DFT (PBEsol) predicts that CGe4Si3 in R3m ((11-20)-plane biaxial strain: +1.5%) has an average DOS within approximately ±0.2 eV of the Fermi level of 0.063 states/eV per atom, a total energy per atom referenced to zero strain of 5.035 meV per atom and a ⟨σ∥⟩ (tension positive) of 2.858 GPa. DFT (PBEsol) gives CuInLi2 in F-43m an average DOS within approximately ±0.2 eV of the Fermi level of 0.320 states/eV per atom, an average band velocity magnitude at EF of 10.02 10⁵ m/s, a modulus of rigidity (Hill average) of 28.23 GPa, a VRH Young's modulus of 72.15 GPa, an elastic tensor component C11 of 71.32 GPa and an elastic tensor component C12 of 45.53 GPa. r2SCAN meta-GGA predicts that AlGaSb2 in P6_3mc (remark: doubtful) has an average DOS within approximately ±0.2 eV of the Fermi level of 0.235 states/eV per atom. HSE06 hybrid DFT gives BiSSc4SeTe in P2/m an average DOS within approximately ±0.2 eV of the Fermi level of 0.381 states/eV per atom. MVS gives Y4Zn4AlPb in P4/m an average DOS within approximately ±0.2 eV of the Fermi level of 0.443 states/eV per atom. MS-PBEl gives AgHfMn in I4mm an average DOS within approximately ±0.2 eV of the Fermi level of 0.630 states/eV per atom, an average band velocity magnitude at EF of 3.884 10⁵ m/s, a spin polarization ratio near the Fermi energy of -53.67 % and a max. atomic spin moment ms of 3.584 μ_B. HSE06 hybrid DFT gives Ir2W in C2/m an average DOS within approximately ±0.2 eV of the Fermi level of 0.557 states/eV per atom. DFT (PBEsol) predicts that As4W5 in I4/m (in the W5P4 lattice) has an average DOS within approximately ±0.2 eV of the Fermi level of 0.374 states/eV per atom. WC predicts that Pd8TaZr in Cmmm has an average DOS within approximately ±0.2 eV of the Fermi level of 1.020 states/eV per atom. HSE06 hybrid DFT gives NTi6Y2 in P-3m1 (remark: doubtful: the average over energy may be far from the value at the Fermi level itself, and can even change the other way) an average DOS within approximately ±0.2 eV of the Fermi level of 0.632 states/eV per atom. Measurements on unstrained Fe2O3 (α, R-3c) find an ordered moment of 4.9 μB (for Fe). DFT (PBEsol) predicts that post-perovskite Fe2O3 in Cmcm ((001)-plane biaxial strain: -0.8%) has an average DOS within approximately ±0.2 eV of the Fermi level of 0.821 states/eV per atom, a spin polarization ratio near the Fermi energy of -88.47 % and a max. atomic spin moment ms of 3.705 μ_B. r2SCAN meta-GGA gives AgAuPd8 in P2/m (in the Cu8AgAu lattice) an average DOS within approximately ±0.2 eV of the Fermi level of 1.347 states/eV per atom, a modulus of rigidity (Hill average) of 88.61 GPa, a VRH Young's modulus of 248.2 GPa, a Poisson's ratio (Voigt–Reuss–Hill average) of 0.400, a polycrystalline longitudinal sound velocity of 5.983 km/s and a speed of sound (shear waves, polycrystal) of 2.439 km/s. DFT (PBEsol) predicts that CaORu2S5 in Cm (uniaxial [100] strain of +2%) has an average DOS within approximately ±0.2 eV of the Fermi level of 0.358 states/eV per atom, a total energy per atom referenced to zero strain of 1.761 meV per atom and an applied uniaxial stress (σ > 0 for tension) of 1.846 GPa. HSE06 hybrid DFT gives Pt2S4TaTe2 in C2/m ((001)-plane biaxial strain: +3%) (remark: doubtful: the run may have ended in a false, metastable or unconverged electronic or spin state) an average DOS within approximately ±0.2 eV of the Fermi level of 0.280 states/eV per atom. PBEsol+SOC predicts that Pt7Ni in Fm-3m (-3% uniaxial strain along [111]) has an average DOS within approximately ±0.2 eV of the Fermi level of 1.507 states/eV per atom, a max. atomic spin moment ms of 0.740 μ_B and a largest orbital moment magnitude on any atom of 0.044 μ_B. DFT (PBEsol) predicts that cubic perovskite BaNbO3 in Pm-3m (+0.5% biaxial strain in the (111) plane) has an average DOS within approximately ±0.2 eV of the Fermi level of 0.248 states/eV per atom, a total energy per atom referenced to zero strain of 0.575 meV per atom and a ⟨σ∥⟩ (tension positive) of 1.501 GPa.